First-principles data

compound; space group; case; functional; remark; result
gaseous Pd(NH2)(acac); -; name: (acetylacetonato)(amido)palladium; ωB97M-V//ωB97X-D3(BJ); -; "Pd 4d weight in the excess-electron MO of the relaxed anion 43 %; N 2p weight in the excess-electron MO of the relaxed anion 36 %; O 2p weight in the excess-electron MO of the relaxed anion 8 %; Pd 5s weight in the excess-electron MO of the relaxed anion 4 %; contribution from outside the free atoms' occupied shells to the extra electron's orbital in the optimised anion 6 %; rms radius of the added electron's orbital at the anion equilibrium geometry 1.8 Å"
clean copper (110) surface; -; ordered monolayer of the carboxylic acid C5H10O2 (R-COOH → RCOO* + ½ H2, R = butyl); r²SCAN+rVV10 on rev-vdW-DF2 geometries; "not checked against measurements; a thicker slab binds a little more weakly; a small difference, which magnifies errors"; "differential reaction energy per molecule from 3.72 to 4.46 molecules/nm² (negative = favorable) -1.8 eV; differential reaction energy per molecule from 4.46 to 5.58 molecules/nm² (negative = favorable) -1.5 eV"
monoclinic ZrO2; P21/c; Ca on Zr's site next to Cl on O's site, in its lowest form at each charge; HSE06 hybrid DFT; "the supercell may bias an open shell's anisotropy; unreliable, as a carrier is only weakly bound; not checked against measurements"; "Fermi level above EV at which the stable charge state changes between -1 and -2, for a hydrostatic volume change of -1.5% 5.143 eV; Fermi level above EV at which the stable charge state changes between -1 and -2, for a hydrostatic volume change of +1.5% 5.059 eV; (-1/-2) charge transition level above the VBM at -2% biaxial strain in the (001) plane 5.206 eV; (-1/-2) charge transition level above the VBM at +2% biaxial strain in the (001) plane 5.026 eV; thermodynamic transition level ε(-1/-2) relative to the valence band maximum, uniaxial stress along [100] giving -1% strain 5.137 eV; thermodynamic transition level ε(-1/-2) relative to the valence band maximum, uniaxial stress along [100] giving +1% strain 5.048 eV"
ditungsten carbide; P3̄1m; Cl bound to the W vacancy, Cl coordinated by 3 W and 5 C, host C displaced from the lattice sites; RPBE on rescaled r²SCAN geometries; not checked against measurements; "binding energy of interstitial chlorine to the vacancy excluding ZPE (positive for attraction) 3.78 eV; vacancy trap binding energy for the chlorine interstitial (attraction positive, r2SCAN ZPVE included) 3.76 eV"
In-Ga-Zn oxide (amorphous, 1:1:4 metal atomic ratio); -; "Zn atom (bonded to 4 O; 3.37 Å from the defect) at an O vacancy (charge +2; the missing O was bonded to 2 In and 2 Zn; nearest metals Zn at 2.2 Å, Zn at 2.2 Å, Ga at 2.7 Å, In at 2.8 Å and In at 2.9 Å)"; LAK on r²SCAN geometries; "such values missed their lab check; a learned potential made the glass"; electric quadrupole interaction constant C_Q(⁶⁷Zn) 37.9 MHz
dissociation of adsorbed Al(C₂H₅)₂ into adsorbed Al(C₂H₅) and C₂H₅ on Al/Cu-terminated η2-CuAl(001) (axis setting b < c < a); -; -; RPBE//rev-vdW-DF2; -; ETS − EIS, with the adsorbed reactant as initial state 0.31 eV
interstitial F near the interface of amorphous HfO2 on amorphous InGa3Zn2O8; -; 0.1 Å into the amorphous HfO2 from interface 1, bonded to 1 Hf + 1 Zn at charge +1, bonded to 2 Hf + 1 Zn at charge -1; TASK; "one site in one model; one charge is only metastable; the glass itself may hold the carrier; involves a charge at which the stack's own anions bond to each other; the same calculation in HSE06 missed its lab check"; ε(+1/0) − E_VBM, a-InGa₃Zn₂O₈ -0.22 eV
Si(100)-(2×1), with one NH2 and one H on each dimer, and every NH2 on the same side of the row; -; "F atom (bonded to Si; 1.6 Å above the adsorbate-free surface's top heavy atom) of intact adsorbed SiF4, coverage 0.85 per nm²"; r²SCAN ΔSCF on r²SCAN+rVV10 geometries; not checked against measurements; "F 1s XPS chemical shift referenced to the F atom bonded to Si in the free SiF₄ molecule -4.45 eV; initial-state component of the F 1s binding energy shift with respect to F bound to Si in gaseous SiF₄ -2.74 eV; final-state relaxation contribution to the F 1s chemical shift from fluorine bonded to silicon in the free SiF₄ molecule -1.71 eV"
germanium; Fd3̄m; periodically ordered alloy containing 1 C_Ge per 16 Ge lattice sites, neutral Ge₁₅C supercell, space group F4̄3m, uniaxial tension along [111], all other stress components relaxed; RPBE; "not checked against measurements; earlier instabilities weren't tested"; "tensile σ_ideal (first true-stress peak) 8.07 GPa; critical engineering strain εc at peak tensile stress 16.9 %; relative change in theoretical tensile strength σth vs. the pure host -26.0 %"
gaseous Ge(dmamp); -; name: (1-dimethylamino-2-methyl-2-propoxo)germanium; binary-encounter-Bethe (BEB) theory on G0W0 levels//ωB97X-D3(BJ); not checked against measurements; "total cross section for ionization by electron impact at 50 eV 24.6 Å²; total cross section for ionization by electron impact at 70 eV 25.7 Å²; total cross section for ionization by electron impact at 100 eV 24.8 Å²; total cross section for ionization by electron impact at 200 eV 19.4 Å²; total cross section for ionization by electron impact at 500 eV 11.3 Å²; total cross section for ionization by electron impact at 1000 eV 6.82 Å²"
dissociation of adsorbed SiH₂I into adsorbed SiH₂ and adsorbed I on the Si-terminated (021) surface of ZrSi₂ (c < a < b setting); -; -; RPBE//rev-vdW-DF2; a pose with a barely broken bond is lower; ETS − EIS, with the adsorbed reactant as initial state 0.46 eV
InGaZnO₄ with an amorphous structure; -; "H atom (of a hydroxyl; nearest O at 0.995 and 1.65 Å; its O has In at 2.10 Å (which has 6 O), In at 2.14 Å (5 O)) at interstitial H (charge +1; as a hydroxyl; nearest metals Zn at 2.6 Å, In at 2.6 Å, Ga at 2.6 Å, In at 2.7 Å and Zn at 2.8 Å)"; r2SCAN meta-GGA; "such values missed their lab check, which had only other elements; a learned potential made the glass; includes a lasting rearrangement of the glass"; "²H C_Q 0.200 MHz; EFG asymmetry parameter η 0.11"
amorphous In-Zn-O with In:Zn = 1:1; -; "O atom (bonded to 1 In and 3 Zn; 2.95 Å from the defect) at an O vacancy holding one H (charge -1; as H on metal; the missing O was bonded to 1 In and 2 Zn; nearest metals Zn at 1.7 Å, Zn at 1.9 Å, In at 2.1 Å, Zn at 3.3 Å and Zn at 3.5 Å)"; HSE06 on r²SCAN geometries; "such values missed their lab check; a learned potential made the glass; it may ionize in a larger cell; metals trap two of the electrons, and in HSE06 such forms are almost never as stable as charge +1"; ¹⁷O C_Q -2.14 MHz
aqueous conversion of [Ce(C6H8N3O2)(H2O)7]²⁺ (tricapped trigonal prismatic, doublet, ligand bound by 1 amine N and 1 carboxyl O, protonated at ring N) to [Ce(C6H8N3O2)(H2O)6]²⁺ (tricapped trigonal prismatic, doublet, ligand bound by 1 amine N, 1 carboxyl O and 1 ring N, protonated at ring N); -; "balanced by liquid water; ligand, in any protonation state: L-histidinate"; ωB97M-V/SMD//B3LYP-D4 with no outer waters; not checked against measurements; standard ΔG at 25 °C -10.1 kJ/mol
Al_i in amorphous GeSe₂; -; defect charge +3, EF at mid-gap, mean over cells (lowest-energy site in each); r²SCAN+rVV10 on r²SCAN geometries; "not checked against measurements; a learned potential made the glass; the guest binds to a flaw of the glass in some cells"; "solution energy with bulk aluminum as the reference state 0.43 eV; solution energy relative to a free Al atom -3.31 eV"
Si_1 on clean NiAl(110); -; -; r²SCAN+rVV10; -; "adatom–Ni bond length (shortest) at the lowest-barrier diffusion transition state 2.16 Å; perpendicular height at the transition state for the most favourable hop, referenced to the clean surface's highest atom 1.81 Å; net atomic charge from Bader analysis at the saddle of the easiest hop -0.08 e; size of the adatom's Hirshfeld spin moment at the activated state of the easiest hop 0.00 μ_B"
ruthenium monosilicide; Pm3̄m; random substitution of ruthenium by carbon, 12% of Ru sites, equivalent to 6.1 per 100 total lattice sites, no thermal vibrations, isotropic average; LDA + Kubo-Greenwood on PBEsol geometries; the lattice partly rebuilt itself on relaxing; "residual resistivity ρ0 144 μΩ-cm; concentration-normalised residual resistivity of the defects 23 μΩ cm per % of sites"
F/AlN(0001) at θ = 0.75 F per surface Al; -; Cl atom (bonded to B) of intact adsorbed BCl3, surface concentration Γ = 1.00 nm⁻²; r²SCAN ΔSCF on r²SCAN+rVV10 geometries; "its lab check passed, but had no case like this; the slab has an unscreened polarization field; the slab's own field lowers the top's lines by roughly 0.55 eV against the substrate's; a bond of the surface opens"; Cl 2p3/2 core ionization energy (relative to the vacuum level of the surface with no adsorbate, calibrated using one experimental peak) 205.90 eV
bixbyite In2O3; Ia-3; Mo on In's site, charge +2, spin 1/2, on the In site with 6 O at a mean 2.19 Å, about C2 symmetry, nucleus: In with 6 O at 2.16 to 2.31 Å, 3.82 Å from the atom with the most spin, mean of 2 alike; HSE06 hybrid DFT; "rough, as it's sensitive to the k-mesh; the isotropic part lacks core polarization"; "¹¹⁵In isotropic hyperfine constant 8.49 MHz; anisotropic ¹¹⁵In hyperfine interaction constant b (A∥ = a + 2b) 0.65 MHz"
AlAs (F-43m) with O on 6.25% of the As sites (1.4×10²¹ cm⁻³); -; periodic array of neutral dopants, at the undoped r2SCAN lattice, site symmetry 3m, no spin-orbit coupling; r2SCAN meta-GGA; not checked against measurements; "theoretical center of gravity of the majority-spin in-gap impurity band relative to the valence-band maximum 0.99 eV; theoretical in-gap impurity band minimum above the VBM (majority spin) 0.58 eV; theoretical energy above Ev of the top of the majority-spin impurity band in the band gap 1.07 eV; majority-spin in-gap impurity band (IB) filling factor 100 %; proportion of the impurity-induced majority-spin gap states residing on oxygen 13 %; fraction of the majority-spin in-gap impurity band localized on the nearest neighbors of O 35 %"
ZrCl₄ adsorbed on the bare a-HfO₂ surface (a = amorphous); -; coverage 0.84 per nm², reacted: split into ZrCl3 (on Hf and O) and Cl (on Hf), 1 Zr-Cl bond opened; rev-vdW-DF2//r²SCAN+rVV10; "not checked against measurements; one small patch, and a learned potential made the glass; other products may be lower"; reactive adsorption energy E_ads vs. gas-phase adsorbate (more negative = stronger binding) -3.43 eV
BAs (F-43m) with S on 6.25% of the As sites (2.3×10²¹ cm⁻³); -; periodic array of neutral dopants, at the undoped r2SCAN lattice, no spin-orbit coupling; TASK on r²SCAN geometries; the same calculation in HSE06 missed its lab check; theoretical ΔEg on doping (host-like band edges) -0.010 eV
free-standing (101) slab of polar orthorhombic (Pca21) Hf₀.₅Zr₀.₅O₂ with 8 cation layers; -; c-axis polarization, alternating hafnium and zirconium planes, HF uptake of 3 per 37 Å² per side; r²SCAN+rVV10; "not checked against measurements; it may have no barrier to the lower form; only metastable"; "⟨d(M–OH)⟩ for μ_2-OH on the P− face 2.15 Å; average net Bader charge of 2-fold cation-coordinated OH at the negative polar surface -0.66 e; mean M–(μ_1-H₂O) distance on the P− side 2.25 Å; ⟨q_Bader⟩ for H₂O coordinated by 1 cation on the negative polar face 0.07 e"
cyclo-CCH(O)CH₂CH₂CCHCHCH adsorption structure on Rh(100); -; -; rev-vdW-DF2; this method missed its lab check; formation energy (gas-phase references: H₂O, CH₄, H₂) 6.66 eV
amorphous In-Ga-O with In:Ga = 2:1; -; "O atom (bonded to 3 In; 3.27 Å from the defect) at interstitial H (charge -1; as H on metal; nearest metals Ga at 1.6 Å, In at 2.1 Å, In at 2.6 Å, In at 3.2 Å and In at 3.5 Å)"; r2SCAN meta-GGA; "such values missed their lab check; a learned potential made the glass; usually not the lowest form at this charge"; "¹⁷O C_Q 4.71 MHz; EFG asymmetry parameter η 0.18"
(101̄6)[12̄10] STGB in hcp Ti; -; -; RPBE; not checked against measurements; separation energy 3.01 J m⁻²
In-Ga-Zn oxide (amorphous, 3:1:1 metal atomic ratio); -; O atom (bonded to 2 In and 1 Ga at 1.83 to 2.08 Å), pristine, quenched model 5; HSE06 on r²SCAN geometries; "such values missed their lab check; a learned potential made the glass"; ¹⁷O C_Q 5.64 MHz
bare Pt(111); -; ordered monolayer of the sulfonic acid C18H38O3S (R-SO3H → RSO3* + ½ H2, R = octadecyl), 5 molecules per nm², 1 per cell; optB88-vdW on rev-vdW-DF2 geometries; "this kind of calculation missed its lab check; such changes were mostly too negative; noisy by about 0.05 eV; includes a rearrangement of the surface"; ΔWF upon coating -2.36 eV
niobium; Im3̄m; vacancy-trapped boron, B coordinated by 11 Nb; r²SCAN+rVV10 on rescaled r²SCAN geometries; not checked against measurements; "binding energy of interstitial boron to the vacancy excluding ZPE (positive for attraction) 1.53 eV; vacancy trap binding energy for the boron interstitial (attraction positive, r2SCAN ZPVE included) 1.61 eV"
Ge3N4; P63/m; β-Si3N4-type structure, in shear on (01-10) along [0001], other stresses relaxed; r2SCAN meta-GGA; -; "d_min(Ge–N) at peak stress (neighbor pairs of the unstrained lattice) 1.82 Å; maximum Ge–N bond length at peak stress (bonds as defined in the unstrained crystal) 1.89 Å"
Ag_i in amorphous ZrSiO₄; -; defect charge +2, EF at mid-gap, mean over cells (lowest-energy site in each); r²SCAN+rVV10 on r²SCAN geometries; "not checked against measurements; a learned potential made the glass"; "solution energy with bulk silver as the reference state 2.36 eV; solution energy relative to a free Ag atom -0.81 eV"
F_O in amorphous In-Ga-Zn-O (In:Ga:Zn = 5:1:6); -; at the oxygen site bound to zinc at 2.02 and 2.03 Å and to indium at 2.17 and 2.19 Å prior to defect formation; r2SCAN meta-GGA; "a learned potential made the glass; not checked against measurements; one site in one model"; Fermi level, counted upwards from the conduction band minimum, at which the ion takes two electrons and parts into a neutral O vacancy and a distant ion (charge +1) 1.01 eV